First-principles data

- HfSn2S6 (space group P-31m), sheet, 3 layers: HSE06+D3 calculated minimum direct band gap 1.923 eV
- orthorhombic ordered SnSe1.5Te0.5 (space group Pmn2_1), 2D sheet, 2 monolayers: r2SCAN+D3(BJ) calculated minimum direct band gap 0.259 eV
- orthorhombic barium zincate (space group Pna2_1), (100) slab, thickness t = 12.6 Å: HSE12 calculated minimum direct band gap 3.140 eV
- Ga2AlAsSe3 (space group Cm), (010) surface, 9.7 Å film: DFT-HSE06 (remark: doubtful: the cell's symmetry or starting geometry may have kept it from a lower structure) calculated minimum direct band gap 1.957 eV
- In2AlAs3 (space group C2221), (110) surface, 16.9 Å film: DFT-HSE06 calculated minimum direct band gap 1.534 eV
- monoclinic AuPS2 (space group Pm), 2D sheet, 3 monolayers: DFT (LDA) calculated minimum direct band gap 0.504 eV
- CsPdBr3 (space group C2/c), (110) surface, 6.3 Å film: DFT-HSE06 calculated minimum direct band gap 2.442 eV
- trigonal YAgS2 (yttrium silver sulfide) (space group P3m1), (11-20) slab, thickness t = 4.0 Å: DFT-HSE06 calculated minimum direct band gap 3.466 eV